First-principles data

MgCo2Sc in Cmcm; DFT-r2SCAN (remark: doubtful: the cells may be in different spin or electronic states, so their differences needn't come from the stated change); bulk modulus K 116 GPa
Pb7SnPd7 in Pm; PET-MAD-S 1.6 (machine-learned potential); bulk modulus K 78 GPa